DFT results

orthorhombic hafnium oxide (Pca2_1), oxygen divacancy (V_{O}–V_{O}); DFT-r2SCAN; metastable transition level ε(4+/3+) measured from the VBM: 2.99 eV; metastable transition level ε(3+/2+) measured from the VBM: 2.81 eV; metastable transition level ε(0/-) measured from the VBM: 4.30 eV; metastable transition level ε(-/2-) measured from the VBM: 4.41 eV; metastable transition level ε(2-/3-) measured from the VBM: 4.67 eV; metastable transition level ε(3-/4-) measured from the VBM: 4.50 eV
monoclinic gallium oxide, nitrogen-hydrogen pair (N_{O}–H_{i}); DFT-HSE06 (remark: N_O–H_i(+5) may not be converged); metastable transition level ε(5+/4+) measured from the VBM: 0.81 eV; metastable transition level ε(5+/4+) measured down from the CBM: 3.38 eV
alpha-quartz SiO2 (P3221), B on Si's site next to F on O's site; DFT-r2SCAN (remark: B_Si–F_O(-2) has rearranged away from the named sites); metastable transition level ε(-/2-) measured from the VBM: 5.33 eV
tetragonal hafnium silicate (I4_1/amd), nitrogen-phosphorus pair (N_{O}–P_{Si}); DFT-HSE06; metastable transition level ε(-/2-) measured from the VBM: 5.30 eV; metastable transition level ε(-/2-) measured down from the CBM: 1.94 eV
ceria (CeO2) (Fm-3m), scandium-for-cerium substitution; DFT-HSE06 (remark: the host may rearrange around Sc_Ce(+1)); metastable transition level ε(+/0) measured from the VBM: 0.79 eV; metastable transition level ε(+/0) measured down from the CBM: 2.73 eV
monoclinic ordered Hf0.5Zr0.5O2 (Pc), tantalum-vacancy pair (Ta_{Hf}–V_{O}), compositionally ordered alloy; PBE0 (remark: some electrons of Ta_Hf–v_O(-5) may be the host's own; Ta_Hf–v_O(-5) may not be converged); metastable transition level ε(4-/5-) measured from the VBM: 5.89 eV
hexagonal La2O3 (P-3m1), Ge on La's site next to interstitial O; DFT-r2SCAN (remark: the host may rearrange around Ge_La–O_i(-3)); metastable transition level ε(2-/3-) measured from the VBM: 2.17 eV
monoclinic zirconia, nitrogen-for-oxygen substitution; DFT-HSE06; metastable transition level ε(4+/3+) measured from the VBM: 1.65 eV; metastable transition level ε(4+/3+) measured down from the CBM: 3.56 eV; metastable transition level ε(3+/2+) measured from the VBM: 1.32 eV; metastable transition level ε(3+/2+) measured down from the CBM: 3.89 eV; metastable transition level ε(2+/+) measured from the VBM: 1.93 eV; metastable transition level ε(2+/+) measured down from the CBM: 3.27 eV
beta-silicon nitride, germanium-hydrogen pair (Ge_{Si}–H_{i}); DFT-HSE06 (remark: some electrons of Ge_Si–H_i(-3) may be the host's own); metastable transition level ε(2-/3-) measured from the VBM: 5.26 eV; metastable transition level ε(2-/3-) measured down from the CBM: 0.51 eV
alpha-Al2O3 (R-3c), C on Al's site; PBE0 (remark: the host may rearrange around C_Al(-3)); metastable transition level ε(2-/3-) measured from the VBM: 6.34 eV
rutile GeO2 (P42/mnm), F on O's site next to a vacancy of Ge; DFT-HSE06 (remark: the host may rearrange around F_O–v_Ge(0); F_O–v_Ge can rearrange into a lower defect); metastable transition level ε(0/-) measured from the VBM: 1.64 eV; metastable transition level ε(0/-) measured down from the CBM: 2.10 eV
magnesium oxide, gallium-nitrogen pair (Ga_{Mg}–N_{O}); DFT-r2SCAN (remark: Ga_Mg–N_O(+4) may not be converged); metastable transition level ε(4+/3+) measured from the VBM: -0.58 eV
bixbyite In2O3 (Ia-3), F on O's site next to a vacancy of In; DFT-HSE06; metastable transition level ε(0/-) measured from the VBM: 1.91 eV; metastable transition level ε(0/-) measured down from the CBM: 0.69 eV; metastable transition level ε(-/2-) measured from the VBM: 1.63 eV; metastable transition level ε(-/2-) measured down from the CBM: 0.97 eV
h-boron nitride (P6_3/mmc), aluminum-for-boron substitution; DFT-r2SCAN; metastable transition level ε(0/-) measured from the VBM: 4.56 eV
gallium nitride, sulfur-nitrogen pair (S_{N}–N_{i}); DFT-HSE06 (remark: S_N–N_i(+4) has rearranged away from the named sites; S_N–N_i(+4) may not be converged); metastable transition level ε(4+/3+) measured from the VBM: 0.58 eV; metastable transition level ε(4+/3+) measured down from the CBM: 2.62 eV
orthorhombic disilicon dinitride oxide (Cmc2_1), vacancy-hydrogen pair (V_{N}–H_{i}); DFT-HSE06 (remark: v_N–H_i can rearrange into a lower defect); metastable transition level ε(2+/+) measured from the VBM: 2.50 eV; metastable transition level ε(2+/+) measured down from the CBM: 4.11 eV; metastable transition level ε(-/2-) measured from the VBM: 4.66 eV; metastable transition level ε(-/2-) measured down from the CBM: 1.95 eV
cadmium telluride, phosphorus-vacancy pair (P_{Te}–V_{Te}); DFT-HSE06 (remark: the host may rearrange around P_Te–v_Te(-1)); metastable transition level ε(0/-) measured from the VBM: 0.85 eV; metastable transition level ε(0/-) measured down from the CBM: 0.66 eV
zircon-type ZrSiO4, aluminum-aluminum pair (Al_{Si}–Al_{Si}); DFT-r2SCAN; metastable transition level ε(0/-) measured from the VBM: 0.13 eV; metastable transition level ε(-/2-) measured from the VBM: 0.40 eV
cubic zinc sulfide, aluminum-vacancy pair (Al_{Zn}–V_{Zn}); DFT-HSE06 (remark: the host may rearrange around Al_Zn–v_Zn(+1)); metastable transition level ε(+/0) measured from the VBM: 0.67 eV; metastable transition level ε(+/0) measured down from the CBM: 2.70 eV
monoclinic IGZO (P2/m), nitrogen-zinc pair (N_{O}–Zn_{Ga}), compositionally ordered alloy; DFT-HSE06; metastable transition level ε(+/0) measured from the VBM: 1.83 eV; metastable transition level ε(+/0) measured down from the CBM: 1.16 eV; metastable transition level ε(0/-) measured from the VBM: 1.21 eV; metastable transition level ε(0/-) measured down from the CBM: 1.77 eV